DFT results

We ran LAK on r2SCAN geometries on a Zn atom (bonded to 4 O; 2.85 Å from the defect) at interstitial H (charge +1; as a hydroxyl; nearest metals Ga at 2.4 Å, Ga at 2.5 Å, Zn at 2.9 Å, Zn at 3.1 Å and Ga at 3.2 Å) in reduced-density amorphous InGaZnO₄ (ρ = 5.24 g cm⁻³) (remark: such values missed their lab check; a learned potential made the glass) and found that its C_Q(⁶⁷Zn) is 21.6 MHz.